Calculated properties

V3S4Se2 in P-3m1, +1% uniaxial strain along [11-20]; DFT (LDA); largest spin moment on one atom: 0.024 μB
MnFe3P4O16 in Pm; PBE+U; largest spin moment on one atom: 4.340 μB
H2InFeO4 in Pm, monoclinic; DFT-r2SCAN (remark: not the ground state); largest spin moment on one atom: 4.143 μB
MgNiTi2O6 in R3, rhombohedral, pressurized to 7.5 GPa; DFT-HSE06; largest spin moment on one atom: 1.687 μB